Calculated properties

- MoCp2Cl2 adsorbed on Mo(110) precovered with 14.3 Zn per nm², supercell area of 1.75 nm²: rev-vdW-DF2 (remark: this method missed its lab check on clean surfaces; an adsorbed state may be short-lived; it may split as it lands; the clean surface was searched harder than the layer; it binds differently on the clean surface) ΔΔE_ads vs. clean surface (positive = weaker binding) 2.06 eV
- HCOOH adsorbed on Ir(111) precovered with 1.2 (EtCp) per nm², 1.61 nm² cell: RPBE//rev-vdW-DF2 (remark: the same calculation in rev-vdW-DF2 missed its lab check on clean surfaces; the clean surface's cell may differ in width) ΔΔE_ads vs. clean surface (positive = weaker binding) 0.24 eV